Computed values

PBE predicts that CaNi2Ge2 (space group I4/mmm, tetragonal) has a formation energy of -0.5 eV atom⁻¹.
vdW-DF-cx predicts that Co4InBi (space group P-6m2, hexagonal) (at 3 GPa) has a magnetic moment per atom of 0.5 μ_B/atom.
r2SCAN predicts that bct Sn (space group I4/mmm, tetragonal) has an average DOS within approximately ±0.2 eV of the Fermi level of 0.526 states/eV per atom, a ⟨vF⟩ of 15.36 10⁵ m/s, an isotropic shear modulus μ (Hill approximation) of 12.98 GPa, an E_VRH of 35.87 GPa, a stiffness matrix element C11 of 60.55 GPa and a stiffness matrix element C12 of 39.46 GPa. When Sn (tetragonal, I41/amd) is measured, the shear modulus is 20.4 GPa (polycrystal). When Sn (β (tetragonal), I41/amd) is measured, the Young's modulus is 44 GPa.
PBE+D3(BJ) predicts that TaNbS4 (space group P-3m1, trigonal) has a volume per atom of 18 Å3/atom.
PET-OMAD-S (machine-learned potential) predicts that CsSb2 (space group Fd-3m, cubic) has a lowest ω_opt(Γ) (< 0 if imaginary) of 24.83 cm⁻¹.
PBE gives HoMnRh (space group Pnma, orthorhombic) a formation energy of -0.4 eV atom⁻¹.
PBE+D3(BJ) predicts that GeSiAs2Cl2 (space group C2, monoclinic) (+2.25% (001) biaxial strain) has a volume per atom of 30 Å3/atom.
GLLB-SC gives Mg3Zn3S5Te (space group P3m1) a hole effective mass (harmonic mean over directions) of 0.329 m_e.
r2SCAN gives Ru3IrO8 (space group C2/m) a formation energy of -1.2 eV atom⁻¹.
r2SCAN gives K3TaBi2O9 (space group P4/mmm, tetragonal) (in the K3TaNb2O9 lattice) (remark: doubtful) an average DOS within approximately ±0.4 eV of the Fermi level of 0.070 states/eV per atom.
HSE06 gives Sc3InN4 (space group Cmmm, orthorhombic) (+1.2% (001) biaxial strain) a theoretical minimum direct energy gap of 1.820 eV.
PBE+U predicts that Ag2CrO2F (space group C2/m, monoclinic) has a volume per atom of 14 Å3/atom.
r2SCAN gives Ba2ScNbO6 (space group P4/mmm, tetragonal) ([110] axis strained uniaxially by +2%) a ⟨ε⊥⟩ of -0.471 %.
PBEsol gives AgCuAl2 (space group Pmmm, orthorhombic) (remark: without LO-TO splitting) an ω_max(Γ) of 284 cm⁻¹.
revPBE gives a two-dimensional structure of BiSb3S6 a VBM depth below vacuum of 5.7 eV.
LDA gives Ti3Nb2VN6 (space group Amm2, orthorhombic) a theoretical bandgap of 0.0 eV.
r2SCAN predicts that BaSrTi2O6 (space group P4/mmm, tetragonal) ([100] axis strained uniaxially by +1.2%) has a volume per atom of 12 Å3/atom.
r2SCAN predicts that KAlRu2O6 (space group Imm2) (+0.5% biaxial strain in the (001) plane) has a theoretical bandgap of 0.0 eV.
SevenNet-l3i5 (machine-learned potential) gives MgZrInC (space group P-6m2, hexagonal) a lowest ω_opt(Γ) (< 0 if imaginary) of 33.98 cm⁻¹.
PET-MAD-S 1.6 (machine-learned potential) predicts that ZrTiSi4 (space group F222, orthorhombic) ([001] axis strained uniaxially by +1%) has a volume per atom of 15 Å3/atom.
HSEsol predicts that a two-dimensional structure of Cu2WS2Se2 (under an in-plane biaxial strain of -0.8%) (remark: doubtful: the step to a band edge, which was taken from another method's bands, may not hold here) has a theoretical bandgap of 2.2 eV.
BLYP predicts that Ga3Sn (space group Cm, monoclinic) has a lowest ω_opt(Γ) (< 0 if imaginary) of 24.51 cm⁻¹.
RPBE predicts that RbCuO (space group I4/mmm, tetragonal) has a me* of 0.54 m_e.
PBE predicts that Ti3Al (space group I4/mmm) has a formation energy of -0.3 eV atom⁻¹. As measured, Ti3Al (ε) has a formation enthalpy of -110 kJ/mol.